DFT results

amorphous InGaZnO_x (In/Ga/Zn molar ratio 1/1/2), Zn atom (bonded to 4 O; 2.40 Å from the defect) at interstitial H (charge +1; as a hydroxyl; nearest metals Zn at 2.3 Å, Zn at 2.4 Å, Ga at 2.8 Å, Zn at 3.1 Å and Ga at 3.2 Å) by r²SCAN (remark: such values missed their lab check; a learned potential made the glass) → ⁶⁷Zn quadrupole coupling constant (C_Q) 26.8 MHz, asymmetry η_Q of the quadrupole coupling tensor 0.62
amorphous In-Zn-O with In:Zn = 1:3, Zn atom (bonded to 4 O at 1.93 to 2.02 Å), undefected host, quenched structure no. 5 by HSE06 on r²SCAN geometries (remark: such values missed their lab check; a learned potential made the glass) → ⁶⁷Zn quadrupole coupling constant (C_Q) 29.7 MHz
amorphous In-Zn-O with In:Zn = 1:5, Zn atom (bonded to 4 O; 3.32 Å from the defect) at an O vacancy (charge 0; the missing O was bonded to 1 In and 3 Zn; nearest metals Zn at 1.6 Å, Zn at 2.1 Å, Zn at 2.3 Å, In at 2.6 Å and Zn at 3.3 Å) by r²SCAN (remark: such values missed their lab check; a learned potential made the glass) → ⁶⁷Zn quadrupole coupling constant (C_Q) 20.5 MHz, asymmetry η_Q of the quadrupole coupling tensor 0.69
amorphous Ga-Zn-O with Ga:Zn = 1:2, Zn atom (bonded to 4 O; 3.44 Å from the defect) at an O vacancy with one H 2.6 Å away (charge -1; as H on metal; the missing O was bonded to 4 Zn; the metals nearest to the vacant site are Zn at 1.5 Å, Zn at 1.6 Å, Zn at 1.8 Å, Zn at 2.1 Å and Zn at 3.5 Å) by HSE06 on r²SCAN geometries (remark: such values missed their lab check; a learned potential made the glass; metals trap two of the electrons, and in HSE06 such forms are almost never as stable as charge +1) → ⁶⁷Zn quadrupole coupling constant (C_Q) -24.8 MHz
amorphous InGaZnO_x (In/Ga/Zn molar ratio 2/1/3), Zn atom (bonded to 4 O; 3.89 Å from the defect) at an O vacancy (charge +2; the missing O was bonded to 3 In and 1 Zn; nearest metals In at 2.1 Å, In at 2.4 Å, In at 2.7 Å, Zn at 2.8 Å and Zn at 3.4 Å) by HSE06 on r²SCAN geometries (remark: such values missed their lab check; a learned potential made the glass; includes a lasting rearrangement of the glass) → ⁶⁷Zn quadrupole coupling constant (C_Q) 22.3 MHz
amorphous In-Zn-O with In:Zn = 1:1, Zn atom (with a share of the trapped electrons; neighbours O at 1.91, 2.00 and 2.09 Å; nearest metal In at 2.51 Å; 3.61 Å from the defect) at interstitial H (charge -1; as a hydroxyl; nearest metals Zn at 2.5 Å, In at 2.6 Å, In at 2.8 Å, Zn at 2.8 Å and In at 3.5 Å) by LAK on r²SCAN geometries (remark: such values missed their lab check; a learned potential made the glass; it may ionize in a larger cell; metals trap two of the electrons, and in HSE06 such forms are almost never as stable as charge +1; includes a lasting rearrangement of the glass) → ⁶⁷Zn quadrupole coupling constant (C_Q) -22.5 MHz, asymmetry η_Q of the quadrupole coupling tensor 0.49
amorphous InGaZnO_x (In/Ga/Zn molar ratio 5/1/6), Zn atom (bonded to 5 O; 3.88 Å from the defect) at an O vacancy with one H 2.6 Å away (charge -1; as H on metal; the missing O was bonded to 2 In and 2 Zn; the metals nearest to the vacant site are In at 1.6 Å, In at 1.9 Å, Zn at 2.6 Å, Zn at 2.7 Å and Zn at 2.9 Å) by HSE06 on r²SCAN geometries (remark: such values missed their lab check; a learned potential made the glass; it may ionize in a larger cell; metals trap two of the electrons, and in HSE06 such forms are almost never as stable as charge +1) → ⁶⁷Zn quadrupole coupling constant (C_Q) -14.0 MHz
amorphous In-Zn-O with In:Zn = 1:2, Zn atom (bonded to 4 O; 2.94 Å from the defect) at interstitial H (charge +1; as a hydroxyl; nearest metals Zn at 2.3 Å, Zn at 2.5 Å, Zn at 2.5 Å, In at 2.6 Å and Zn at 2.7 Å) by LAK on r²SCAN geometries (remark: such values missed their lab check; a learned potential made the glass; the sign means little, as η is near 1) → ⁶⁷Zn quadrupole coupling constant (C_Q) 16.4 MHz
amorphous InGaZnO_x (In/Ga/Zn molar ratio 1/3/6), Zn atom (bonded to 3 O; to 4 O without the defect; 1.77 Å from the defect) at an O vacancy (charge 0; the missing O was bonded to 4 Zn; nearest metals Zn at 1.6 Å, Zn at 1.8 Å, Zn at 1.8 Å, Zn at 2.9 Å and Zn at 3.1 Å) by LAK on r²SCAN geometries (remark: such values missed their lab check; a learned potential made the glass) → ⁶⁷Zn quadrupole coupling constant (C_Q) 23.2 MHz
amorphous Ga-Zn-O with Ga:Zn = 1:5, Zn atom (bonded to 4 O; 3.91 Å from the defect) (the lower in coupling of 2 such) at an O vacancy holding two H (charge +2; as one H on metal and a hydroxyl; the missing O was bonded to 4 Zn; nearest metals Zn at 1.9 Å, Zn at 2.0 Å, Zn at 2.4 Å, Zn at 2.7 Å and Zn at 3.5 Å) by HSE06 on r²SCAN geometries (remark: such values missed their lab check; a learned potential made the glass) → ⁶⁷Zn quadrupole coupling constant (C_Q) -8.1 MHz
amorphous Ga-Zn oxide (Ga:Zn = 5:1), Zn atom (bonded to 5 O; to 4 O without the defect; 2.45 Å from the defect) at interstitial H (charge -1; as a hydroxyl; nearest metals Zn at 2.5 Å, Ga at 2.5 Å, Ga at 2.5 Å, Ga at 2.6 Å and Ga at 2.8 Å) by r²SCAN (remark: such values missed their lab check; a learned potential made the glass; metals trap two of the electrons; includes a lasting rearrangement of the glass) → ⁶⁷Zn quadrupole coupling constant (C_Q) -18.5 MHz, asymmetry η_Q of the quadrupole coupling tensor 0.54
amorphous InGaZnO_x (In/Ga/Zn molar ratio 1/1/4), Zn atom (bonded to 4 O; 2.51 Å from the defect) at an O vacancy holding one H (charge -1; as H on metal; the missing O was bonded to 1 In and 2 Zn; nearest metals Zn at 1.6 Å, Zn at 1.8 Å, In at 1.8 Å, In at 2.8 Å and Zn at 2.8 Å) by r²SCAN (remark: such values missed their lab check; a learned potential made the glass; metals trap two of the electrons, and in HSE06 such forms are almost never as stable as charge +1) → ⁶⁷Zn quadrupole coupling constant (C_Q) -18.4 MHz, asymmetry η_Q of the quadrupole coupling tensor 0.33
amorphous Ga-Zn-O with Ga:Zn = 2:1, Zn atom (bonded to 3 O; 3.92 Å from the defect) at an O vacancy (charge +2; the missing O was bonded to 2 Ga and 1 Zn; nearest metals Ga at 2.3 Å, Zn at 2.3 Å, Ga at 2.4 Å, Ga at 3.1 Å and Ga at 3.4 Å) by LAK on r²SCAN geometries (remark: such values missed their lab check; a learned potential made the glass) → ⁶⁷Zn quadrupole coupling constant (C_Q) 53.2 MHz
amorphous In-Zn-O with In:Zn = 2:1, Zn atom (bonded to 5 O; 3.10 Å from the defect) at an O vacancy with one H 2.7 Å away (charge -1; as H on metal; the missing O was bonded to 3 In and 1 Zn; the metals nearest to the vacant site are In at 1.5 Å, In at 2.1 Å, Zn at 2.2 Å, In at 2.4 Å and In at 3.7 Å) by r²SCAN (remark: such values missed their lab check; a learned potential made the glass; it may ionize in a larger cell; metals trap two of the electrons, and in HSE06 such forms are almost never as stable as charge +1) → ⁶⁷Zn quadrupole coupling constant (C_Q) -23.0 MHz, asymmetry η_Q of the quadrupole coupling tensor 0.26
amorphous InGaZnO_x (In/Ga/Zn molar ratio 2/3/1), Zn atom (bonded to 5 O at 1.92 to 2.27 Å), undefected host, quenched structure no. 8 by HSE06 on r²SCAN geometries (remark: such values missed their lab check; a learned potential made the glass; the sign means little, as η is near 1) → ⁶⁷Zn quadrupole coupling constant (C_Q) -10.0 MHz
amorphous In-Ga-Zn oxide (In:Ga:Zn = 2:1:2), Zn atom (with a share of the trapped electrons; neighbours O at 1.94, 2.04 and 2.06 Å; nearest metal Zn at 2.44 Å; 4.71 Å from the defect) at interstitial H (charge -1; as a hydroxyl; nearest metals Zn at 2.6 Å, In at 2.6 Å, In at 2.9 Å, In at 2.9 Å and In at 3.0 Å) by LAK on r²SCAN geometries (remark: such values missed their lab check; a learned potential made the glass; it may ionize in a larger cell; metals trap two of the electrons, and in HSE06 such forms are almost never as stable as charge +1) → ⁶⁷Zn quadrupole coupling constant (C_Q) -16.4 MHz, asymmetry η_Q of the quadrupole coupling tensor 0.69
a-InGaZnO4 obtained at a quenching rate of 3 K ps⁻¹, Zn atom (bonded to 4 O; 2.86 Å from the defect) at interstitial H (charge +1; as a hydroxyl; nearest metals Ga at 2.3 Å, Ga at 2.6 Å, In at 2.8 Å, Zn at 2.9 Å and In at 3.0 Å) by r²SCAN (remark: such values missed their lab check; a learned potential made the glass; includes a lasting rearrangement of the glass) → ⁶⁷Zn quadrupole coupling constant (C_Q) 34.3 MHz, asymmetry η_Q of the quadrupole coupling tensor 0.88
amorphous InGaZnO_x (In/Ga/Zn molar ratio 3/2/1), Zn atom (bonded to 4 O at 1.90 to 2.03 Å), undefected host, quenched structure no. 8 by r²SCAN (remark: such values missed their lab check; a learned potential made the glass) → ⁶⁷Zn quadrupole coupling constant (C_Q) -22.1 MHz, asymmetry η_Q of the quadrupole coupling tensor 0.31